Computed values

At the TASK level, Al substituting for Si near the SiO$_2$/Al$_{0.25}$Ga$_{0.75}$N interfaces on both polar faces (interface 2, Al$_{0.25}$Ga$_{0.75}$N (000$\bar{1}$) (N face)/amorphous SiO$_2$, d = 1.9 Å into the SiO$_2$, site bonded to 1 N + 3 O atoms) (remark: one site in one model; includes a wider rearrangement of the stack; involves a charge at which the stack's own anions bond to each other; the same calculation in HSE06 missed its lab check) shows a transition level above valence band of Al0.25Ga0.75N (+1/0) of 0.07 eV.